Calculated properties

formula, case, method, remark, shortest O–Ru bond length [Å], longest O-Ru bond distance [Å], d(O–Si_ads) [Å]
"Ru(0001), with a quarter layer of O in hcp hollows (2×2)", "surface O atom (bonded to 3 Ru, and to Si of the adsorbate; 0.2 Å above the adsorbate-free surface's top heavy atom) beside reacted SiH(NMe2)3 (split into C6H18N3Si (on O) and H (on Ru)), coverage 0.99 per nm²", r2SCAN+rVV10, other products may be lower, 2.14, 2.16, 1.67